Calculated properties

According to r2SCAN+rVV10, the etch step (*Ge)2(*GeH)GeF + H2O(g) → (*Ge)2GeF(OH) + *GeH2 (H2O breaking the Ge-Ge dimer bond) on Ge(100)-(2×1), with one H on each dimer atom (1.28 nm² cell) has a product Ge-O bond length (new bond) of 1.78 Å and a product Ge-H bond length (new bond) of 1.53 Å.